InPd6Te (space group P4/mmm)
functional: optB88-vdW
mean atomic volume: 17.1 A^3/atom

SrPd₂GaAl (space group I4̄m2)
functional: OFR2
DOS within ~0.2 eV of EF: 0.497 states/eV per atom